First-principles data

At the optB88-vdW//rev-vdW-DF2 level, the decomposition of surface-bound CHCHCHCHC to surface-bound CHCCHCHC and hydrogen adatom on Ru(10-11) (remark: not checked against measurements) shows a ΔE_rxn (species adsorbed separately) of -0.07 eV. At the rev-vdW-DF2 level, the decomposition of surface-bound CH3C(CH2)O to surface-bound CH3CCH2 and oxygen adatom on Mo(110) (remark: not checked against measurements) shows a ΔE_rxn (species adsorbed separately) of -1.53 eV.